Computed values

transition-state theory with Eckart tunneling on PW6B95-D3(BJ)//ωB97X-D3(BJ) gives the gas-phase ligand exchange ReF6 + SiH2Cl2 → ReClF5 + SiH2ClF (remark: not checked against measurements; strong spin-orbit coupling is left out) a log10(k<sub>∞</sub>/cm³ molecule⁻¹ s⁻¹) at 100 °C of -29.0, a log10(k<sub>∞</sub>/cm³ molecule⁻¹ s⁻¹) at 200 °C of -26.0, a log10(k<sub>∞</sub>/cm³ molecule⁻¹ s⁻¹) at 300 °C of -24.1 and a log10(k<sub>∞</sub>/cm³ molecule⁻¹ s⁻¹) at 400 °C of -22.7.

HSE predicts that a complex of a Zr dopant on a Hf site and an O self-interstitial in ferroelectric orthorhombic hafnium(IV) oxide (charge +1, spin 1/2, about C1 symmetry, nucleus: O with 1 O at 1.31 Å, 1 Hf at 2.14 Å and 1 Zr at 2.20 Å, part of the defect and with the most spin) (remark: this charge is never the stable one; the electron may be partly the host's own) has an a<sub>iso</sub>(¹⁷O) of -44.5 MHz, an anisotropic ¹⁷O hyperfine coupling constant b (A∥ = a + 2b) of -89.6 MHz, a ∫(ρ↑ − ρ↓) dV over the atom's Voronoi cell of 0.492 electrons, a s-orbital spin population in the atom's PAW sphere of 0.008 electrons and an integrated p spin density inside the atomic PAW sphere of 0.426 electrons.